Simulation summary

Within HSEsol, InGaAl2Sb4 in P1 (P1 chemical order, 54% hetero-pairs) (remark: doubtful: it includes the strain energy of another functional's geometry) is found to have an E<sub>rel</sub> (reference: Cm ordering, 46% unlike pairs) of 5.104 meV per atom.